Simulation summary

Q: What does r2SCAN+rVV10 give for P63mc MoN(11-20) on R-3 La4Ti3O12(0001)?
A: The shortest interatomic distance across the interface is 2.07 angstrom and the interfacial dipole is 1.86 eV.

Task: estimate the r2SCAN+rVV10 result for InGa3N4(010) [wurtzite (11-20)] with a HfSiS(001) overlayer.
Answer: shortest interatomic distance across the interface 2.65 angstrom and interfacial dipole -0.36 eV